Computed values

Compound & Case & Method & Remark & Result \\
\hline
InN(0001) 2×2 (N adatoms, H-covered) & reaction SiH4(g) + H* → SiH3* + H2(g) (exchange with a surface group; the molecule's Si atom gives one of its own H atoms to the leaving group, and takes the surface's) at a surface N adatom, lateral cell area of 1.30 nm² & RPBE//r²SCAN+rVV10 & not checked against measurements & adsorption energy before reaction (negative if bound) 0.21 eV; energy of the separated products relative to the separated reactants 0.10 eV; energy of reaction from isolated reactants to adsorbed products, before any product desorbs 0.12 eV; desorption energy of the gas-phase product -0.02 eV \\
fluorine-terminated m-ZrO2(-111) with a F surface density of 18.0 nm⁻² & ligand transfer F* + HCOOH → HCOO* + HF, which hands HCOO to a top Zr atom (originally bonded to 5 F and 3 O), A = 1.33 nm² per surface cell & rev-vdW-DF2//r²SCAN+rVV10 & not checked against measurements; the starting site has a lower form; the surface is metastable, as it has a lower form & adsorption energy before reaction (negative if bound) -1.02 eV; energy of reaction from the isolated reactants to the adsorbed products, without desorption -0.19 eV; net reaction energy including product desorption, relative to the separated reactants, for the lowest-energy surface form found -0.34 eV \\
hydroxylated α-Al2O3(0001), with 15.3 bridging OH per nm² & reaction O-AlBr2* + H2O → O-AlBr(OH)* + HBr (co-reactant's ligand exchange; following O-H* + AlBr3 → O-AlBr2* + HBr; the grafted Al is bonded to one O and two OH of the surface), 1.37 nm² cell & ωB97M-V//r²SCAN+rVV10 & not checked against measurements & adsorption energy before reaction (negative if bound) -0.74 eV \\
H-covered Ge(100)-(2×1) at 1 ML (one H per dimer atom) & reaction Ge-H* + Ti(OiPr)4 → Ge-OiPr* + TiH(OiPr)3 (ligand's swap with surface hydrogen), lateral cell area of 1.28 nm² & r²SCAN+rVV10 & not checked against measurements & adsorption energy before reaction (negative if bound) -0.78 eV; energy of the separated products relative to the separated reactants 1.35 eV; ΔE_rxn from the separated reactants to the separated products, at the most favourable site found 1.24 eV; energy of reaction from isolated reactants to adsorbed products, before any product desorbs 0.39 eV; desorption energy of the gas-phase product 0.96 eV \\
Si(100)-(2×1):NH2,H (1 NH2 + 1 H per dimer, all NH2 on one side of the row) & reaction N-H* + SiH2(NEt2)2 → N-SiH2(NEt2)* + HNEt2 (first ligand exchange), lateral cell size 1.18 nm² & r²SCAN+rVV10 & not checked against measurements & reactant adsorption energy (negative if bound) -0.68 eV; reaction energy with reactants and products at infinite separation 0.22 eV; energy of the separated products relative to the separated reactants for the best site identified -0.52 eV \\
hydroxylated In2O3 (bixbyite) (111), 3.4 bridging OH/nm^2 & reaction O-In(NMe2)2* + H2O → O-In(NMe2)(OH)* + HNMe2 (co-reactant's ligand exchange; following O-H* + In(NMe2)3 → O-In(NMe2)2* + HNMe2; the grafted In is bonded to two O of the surface), lateral cell area of 1.78 nm² & HSE06-D3(BJ)//r²SCAN+rVV10 & not checked against measurements & adsorption energy before reaction (negative if bound) -1.22 eV; energy of the separated products relative to the separated reactants -0.03 eV; ΔE_rxn from the separated reactants to the separated products, at the most favourable site found -0.09 eV; energy of reaction from isolated reactants to adsorbed products, before any product desorbs -0.80 eV; desorption energy of the gas-phase product 0.78 eV \\
pristine β-Ga2O3(010) & ligand transfer O* + Htfac → O-H* + tfac* (tfac = trifluoroacetylacetonate), which hands tfac to a top Ga atom (originally bonded to 3 O), A = 1.37 nm² per surface cell & rev-vdW-DF2//r²SCAN+rVV10 & not checked against measurements; the surface is metastable, as it has a lower form & adsorption energy before reaction (negative if bound) -1.32 eV; reaction energy with the separated reactants as the zero of energy -2.58 eV; reaction energy from the separated reactants to the product, in the surface's lowest form found -3.06 eV \\
bare TiN(100) & etch step O3(g) → O (on 1 Ti) + O2 (on 2 Ti) (O3 breaking its O-O bond), 1.16 nm² cell & RPBE//r²SCAN+rVV10 & not checked against measurements & adsorption energy before reaction (negative if bound) -3.65 eV; reaction energy with the separated reactants as the zero of energy -6.49 eV \\
rutile SnO2(110), hydroxylated with 4.7 terminal OH/nm² and 4.7 bridging OH/nm² & reaction O-H* + Sn(tBu)(NMe2)3 → O-Sn(tBu)(NMe2)2* + HNMe2 (first ligand exchange), lateral cell area of 1.29 nm² & HSE06-D3(BJ)//r²SCAN+rVV10 & not checked against measurements; sensitive to the slab's thickness & adsorption energy before reaction (negative if bound) -1.09 eV; energy of the separated products relative to the separated reactants -1.00 eV; ΔE_rxn from the separated reactants to the separated products, at the most favourable site found -1.34 eV; energy of reaction from isolated reactants to adsorbed products, before any product desorbs -1.74 eV; desorption energy of the gas-phase product 0.74 eV \\
GaN(0001) with three quarters of the topmost Ga atoms bearing OH and the remaining quarter bearing H2O & reaction O-H* + TiCl4 → O-TiCl3* + HCl (first ligand exchange), lateral cell area of 1.05 nm² & ωB97M-V//r²SCAN+rVV10 & not checked against measurements; other bonds change too; the polar slab has an unscreened field & adsorption energy before reaction (negative if bound) -1.44 eV; energy of the separated products relative to the separated reactants -1.15 eV; energy of reaction from isolated reactants to adsorbed products, before any product desorbs -1.66 eV; desorption energy of the gas-phase product 0.51 eV \\
SiO2(0001) (α-quartz, 9.7 geminal SiOH/nm²) & etch step (*O)SiF3 + ClF3(g) → *OClF2 + SiF4(g) (ClF3 breaking the last Si-O back bond; once the site has reacted with 1 HF), 1.44 nm² slab model & rev-vdW-DF2//r²SCAN+rVV10 & not checked against measurements & reactant adsorption energy (negative if bound) -0.48 eV; ΔE_rxn with reactants and products at infinite separation 0.16 eV; overall reaction energy at the best site identified (reactants and products both separated) -0.38 eV; ΔE_rxn from isolated reactants to adsorbed products (before desorption) -0.13 eV \\
bare InP(110) & etch step HF(g) → F (on 1 In) + H (on 1 P) (HF splitting its H-F bond, starting over In and P), 1.47 nm² cell & HSE06-D3(BJ)//r²SCAN+rVV10 & not checked against measurements & reactant adsorption energy (negative if bound) -0.60 eV; product energy minus the sum of the isolated reactant energies -0.63 eV; energy of the same dissociation relative to the separated reactants, product in its lowest-energy structure found even if bonded otherwise than in the equation -0.82 eV \\
bare AlN(11-20) & reaction GaCl3(g) → GaCl2* + Cl* (dissociative adsorption; GaCl2 goes to the Al atom and Cl to the N atom) at two bonded surface atoms (bare Al and bare N), lateral cell size 1.07 nm² & HSE06-D3(BJ)//r²SCAN+rVV10 & not checked against measurements & reactant adsorption energy (negative if bound) -3.77 eV \\
β-Si3N4(0001) slab capped with 6.0 NH2/nm² and 6.0 NH/nm² & etch step (*N)2(*NH)Si(OH) + HCl(g) → (*N)2(*NH)SiCl + H2O(g) (HCl replacing OH), 1.50 nm² slab model & rev-vdW-DF2//r²SCAN+rVV10 & not checked against measurements; a proton is already shared or passed in the adsorbed state & reactant adsorption energy (negative if bound) -0.91 eV \\
clean InSb (110) & reaction Si2H6(g) → SiH3* + SiH3* (dissociative adsorption; SiH3 goes to the In atom and SiH3 to the Sb atom) at two bonded surface atoms (bare In and bare Sb), lateral cell area of 1.80 nm² & RPBE//r²SCAN+rVV10 & not checked against measurements & adsorption energy before reaction (negative if bound) 0.21 eV; reaction energy with the separated reactants as the zero of energy, to the product 0.08 eV \\
otherwise H-terminated 4H-SiC(11-20) & reaction SiCl3CH3(g) → SiCl2CH3* + Cl* (dissociative adsorption; SiCl2CH3 goes to the C atom and Cl to the Si atom) at two bonded surface atoms (bare Si and bare C), lateral cell size 1.07 nm² & HSE06-D3(BJ)//r²SCAN+rVV10 & not checked against measurements & reactant adsorption energy (negative if bound) -0.83 eV; E_rxn of the product vs. separated reactants -1.81 eV \\
pristine monoclinic HfO2(-111) & etch step *HfBr + HBr(g) → *HfBr-Br + H (on 1 O), where Br is shared with Hf (HBr splitting its H-Br bond; once the site has reacted with 1 HBr), A = 1.31 nm² per surface cell & r²SCAN+rVV10 & not checked against measurements & adsorption energy before reaction (negative if bound) -0.78 eV \\
bare NiO(100) & etch step SF4(g) → F (on 1 Ni) + SF3 (on 2 Ni and 1 O), with the surface's Ni-O parted (SF4 breaking its S-F bond), 1.38 nm² cell & ωB97M-V//r²SCAN+rVV10 & not checked against measurements; no Hubbard U; the adsorbed state is a chemically bound adduct; the path starts from an adduct & adsorption energy before reaction (negative if bound) -0.87 eV \\
β-ZrF4 (100) surface & ligand transfer F* + TiBr4 → Br* + TiFBr3, which hands Br to a top Zr atom (originally bonded to 6 F), A = 1.54 nm² per surface cell & ωB97M-V//r²SCAN+rVV10 & not checked against measurements & adsorption energy before reaction (negative if bound) -0.89 eV; ΔE (separated reactants → separated products) 0.05 eV; energy of reaction from the isolated reactants to the adsorbed products, without desorption -0.83 eV; desorption energy of the volatile product 0.88 eV \\
hydroxylated anatase TiO2(001), with 4.7 terminal OH per nm² & reaction O-H* + ZrCp(NMe2)3 → O-Zr(C5H5)(NMe2)2* + HNMe2 (first ligand exchange), 1.28 nm² cell & rev-vdW-DF2//r²SCAN+rVV10 & not checked against measurements; a more strongly bound state lies off this path; an electron probably moves on adsorption; charge probably enters the slab's conduction band, so it's sensitive to the k-mesh and method; the surface has already gained unpaired spins & adsorption energy before reaction (negative if bound) -0.58 eV \\
2×1-reconstructed diamond(001) surface, otherwise fully H-terminated & reaction C2H2(g) → C2H2* (addition to dangling bonds; one C atom bonds to the bare site) at a bare C atom, adjacent C-H group, surface supercell of 1.01 nm² & ωB97M-V//r²SCAN+rVV10 with a CCSD(T) cluster correction & not checked against measurements & adsorption energy before reaction (negative if bound) -0.24 eV; reaction energy with the separated reactants as the zero of energy, to the product -1.42 eV \\
clean GaP(110) & reaction SbH3(g) → SbH2* + H* (dissociative adsorption; SbH2 goes to the Ga atom and H to the P atom) at two bonded surface atoms (bare Ga and bare P), 1.25 nm² cell & HSE06-D3(BJ)//r²SCAN+rVV10 & not checked against measurements & reactant adsorption energy (negative if bound) -0.95 eV; E_rxn of the product vs. separated reactants -1.36 eV \\
clean (001) surface of InAs in the β2(2×4) structure & reaction In(CH3)3(g) → In(CH3)2* + CH3* (dissociative adsorption) at the two atoms of one dimer (bare As and bare As), dimer in the top layer, surface cell of 2.96 nm² & RPBE//r²SCAN+rVV10 & not checked against measurements & adsorption energy before reaction (negative if bound) 0.14 eV; reaction energy with the separated reactants as the zero of energy, to the product -0.57 eV \\
bare wurtzite ZnO(10-10) & reaction ZrCl4 → ZrCl3* + Cl* (dissociative adsorption), lateral cell size 1.34 nm² & r²SCAN+rVV10 & not checked against measurements & reactant adsorption energy (negative if bound) -4.16 eV; E_rxn of the product vs. separated reactants -3.84 eV \\
O(2×1)/W(110) (θ = 0.50 ML, threefold hollow) & reaction H2 → H* + H* (dissociative adsorption), lateral cell area of 1.13 nm² & r²SCAN+rVV10 & not checked against measurements & adsorption energy before reaction (negative if bound) -0.06 eV; reaction energy with the separated reactants as the zero of energy, to the product -1.10 eV \\
uncovered Pt(111) surface & reaction BCl3 → BCl2* + Cl* (dissociative adsorption), lateral cell area of 1.07 nm² & RPBE//r²SCAN+rVV10 & not checked against measurements; its electronic state is in doubt & adsorption energy before reaction (negative if bound) 0.38 eV; reaction energy with the separated reactants as the zero of energy, to the product 0.24 eV; reaction energy at the most stable site found, from separated reactants to product 0.06 eV \\
LaF3(0001) & ligand transfer F* + HBr → Br* + HF, which hands Br to a top La atom (originally bonded to 9 F), A = 1.33 nm² per surface cell & r²SCAN+rVV10 & not checked against measurements & adsorption energy before reaction (negative if bound) -0.52 eV; ΔE (separated reactants → separated products) -0.23 eV; energy of reaction from the isolated reactants to the adsorbed products, without desorption -0.80 eV; desorption energy of the volatile product 0.57 eV \\
clean GaAs (110) & reaction AsH3(g) → AsH2* + H* (dissociative adsorption; AsH2 goes to the Ga atom and H to the As atom) at two top atoms that face each other across a trough (bare Ga and bare As), lateral cell area of 1.35 nm² & RPBE//r²SCAN+rVV10 & not checked against measurements & adsorption energy before reaction (negative if bound) -0.03 eV; reaction energy with the separated reactants as the zero of energy, to the product 0.17 eV \\
amorphous Ta2O5 with 4.7 OH groups per square nanometer & reaction O-H* + AlCl3 → O-AlCl2* + HCl (first ligand exchange), lateral cell area of 1.27 nm² & RPBE//r²SCAN+rVV10 & not checked against measurements; one patch of a glass that a learned potential made; other bonds change too & adsorption energy before reaction (negative if bound) -1.76 eV \\
pristine MgO(100) surface & ligand transfer O* + CH3COCl → O-CO(CH3)* + Cl*, which hands Cl to a top Mg atom (originally bonded to 5 O), A = 1.41 nm² per surface cell & r²SCAN+rVV10 & not checked against measurements & adsorption energy before reaction (negative if bound) -0.56 eV; reaction energy with the separated reactants as the zero of energy -1.48 eV \\
CuCl(110) & ligand transfer Cl* + CH3COOH → CH3COO* + HCl, which hands CH3COO to a top Cu atom (originally bonded to 3 Cl), A = 1.60 nm² per surface cell & RPBE//r²SCAN+rVV10 & not checked against measurements; the whole slab distorted, so it may not be the real surface & adsorption energy before reaction (negative if bound) 0.00 eV; net reaction energy including product desorption, relative to the separated reactants, for the lowest-energy surface form found 0.91 eV \\